First-principles data

- hexagonal Ag2InGaO4 (P-6m2, hexagonal): MACE-MPA-0 (machine-learned potential) G_VRH 37.04 GPa, Hill-averaged Young's modulus 100.0 GPa, elastic stiffness coefficient c11 153.7 GPa, elastic stiffness coefficient c12 67.84 GPa, elastic stiffness coefficient c13 70.36 GPa, elastic stiffness coefficient c33 333.6 GPa